Formula  Symmetry  Case  Functional  Remark  Result
K2CaC2O6  R-3m  -1.5% biaxial strain in the (0001) plane, other dimensions held  PET-OMAD-S (machine-learned potential)  -  energy relative to the unstrained cell 3.224 meV/atom; mean in-plane stress, positive in tension -2.648 GPa
rock-salt tin antimonide  Fm-3m, no. 225  (001)-plane biaxial strain: +3%  PET-OMAD-S (machine-learned potential)  -  energy relative to the unstrained cell 19.23 meV/atom; mean in-plane stress, positive in tension 3.395 GPa
SiGe  P-6m2  -1.5% biaxial strain in the (10-10) plane, other dimensions held  MS2  -  energy relative to the unstrained cell 6.898 meV/atom; mean in-plane stress, positive in tension -3.599 GPa
SrPbZr2O6  Pmm2, no. 25  uniaxial [010] strain of +1%  SevenNet-l3i5 (machine-learned potential)  -  energy relative to the unstrained cell 0.876 meV/atom; uniaxial stress, positive in tension 1.848 GPa
Y2Sc3N5  C2/m  +1.5% uniaxial strain along [100]  PET-OMAD-S (machine-learned potential)  -  energy relative to the unstrained cell 2.789 meV/atom; uniaxial stress, positive in tension 4.816 GPa
TiV4Si3  I4/mcm, no. 140  under biaxial strain of +3% in the (001) plane, other dimensions fixed  r2SCAN  -  energy relative to the unstrained cell 33.87 meV/atom; mean in-plane stress, positive in tension 12.82 GPa
Cd2ZnS2Se  Imm2, no. 44  (010)-plane biaxial strain: -0.8%  LDA  -  energy relative to the unstrained cell 0.979 meV/atom; mean in-plane stress, positive in tension -0.840 GPa
Fe2CoPtNi8  Amm2, no. 38  uniaxial [001] strain of -2.4%  EAM (force field)  -  energy relative to the unstrained cell 4.550 meV/atom; uniaxial stress, positive in tension -5.704 GPa
ZrTaNbN3  C2/c, no. 15  uniaxial [001] strain of +0.5%  CHGNet 0.3.0 (machine-learned potential)  -  energy relative to the unstrained cell 0.066 meV/atom; uniaxial stress, positive in tension 0.335 GPa
ordered Sc0.25In0.75N  Pm-3m, no. 221  (001)-plane biaxial strain: -3%  PBEsol  -  energy relative to the unstrained cell 25.77 meV/atom; mean in-plane stress, positive in tension -11.88 GPa
BST50 (BaSrTi2O6)  P4/mmm, no. 123  uniaxial [100] strain of +1.2%  RPBE  -  energy relative to the unstrained cell 1.521 meV/atom; uniaxial stress, positive in tension 3.163 GPa
cubic Heusler Mn3Ga  -  (001)-plane biaxial strain: +1%  SevenNet-l3i5 (machine-learned potential)  not the ground state  energy relative to the unstrained cell 0.531 meV/atom; mean in-plane stress, positive in tension 0.715 GPa
SrCaSTe  R3m, no. 160  uniaxial [0001] strain of +2%  rVV10  -  energy relative to the unstrained cell 2.121 meV/atom; uniaxial stress, positive in tension 1.173 GPa
ordered Zr0.5Ti0.5Si2  F222, no. 22  (001)-plane biaxial strain: +2.4%  PET-OMAD-S (machine-learned potential)  -  energy relative to the unstrained cell 13.26 meV/atom; mean in-plane stress, positive in tension 5.603 GPa
HgZn4Se4Te  Imm2, no. 44  (001)-plane biaxial strain: +1.2%  PET-OMAD-S (machine-learned potential)  -  energy relative to the unstrained cell 1.371 meV/atom; mean in-plane stress, positive in tension 0.738 GPa
stannite-type CZTS  -  (110)-plane biaxial strain: +0.75%  PBEsol  -  energy relative to the unstrained cell 0.833 meV/atom; mean in-plane stress, positive in tension 1.013 GPa
wurtzite silicon carbide  -  uniaxial [11-20] strain of -1.5%  PBE+D3  -  energy relative to the unstrained cell 3.686 meV/atom; uniaxial stress, positive in tension -7.438 GPa
Sn2Si4C5Ge  Cm, no. 8  [010], [100] shear strain component = +2.25%  PET-OMAD-S (machine-learned potential)  -  energy relative to the unstrained cell 1.842 meV/atom; shear stress 1.920 GPa
TaMoGeSi3  Amm2, no. 38  under biaxial strain of +1.5% in the (001) plane, other dimensions fixed  PET-OMAD-S (machine-learned potential)  -  energy relative to the unstrained cell 8.090 meV/atom; mean in-plane stress, positive in tension 5.878 GPa
BaSrZr2O6  Pmm2, no. 25  uniaxial [001] strain of +1.2%  rigid-ion Morse (force field)  doubtful  energy relative to the unstrained cell 2.238 meV/atom; uniaxial stress, positive in tension 4.013 GPa
4H-gold  -  +1.5% [0001] uniaxial strain, lateral dimensions fixed  EAM (force field)  -  energy relative to the unstrained cell 2.418 meV/atom; uniaxial stress, positive in tension 2.999 GPa
Ni4GeSi3  Pm  +1.12% shear strain between [001] and [100]  PET-OMat-S (machine-learned potential)  -  energy relative to the unstrained cell 0.562 meV/atom; shear stress 1.294 GPa
tungsten digermanide (WGe2)  I4/mmm, no. 139  (100)-plane biaxial strain: -0.5%  CHGNet 0.3.0 (machine-learned potential)  -  energy relative to the unstrained cell 0.388 meV/atom; mean in-plane stress, positive in tension -0.751 GPa
CuHFCl  R3m, no. 160  (0001)-plane biaxial strain: +2%  LDA  -  energy relative to the unstrained cell 3.858 meV/atom; mean in-plane stress, positive in tension 1.974 GPa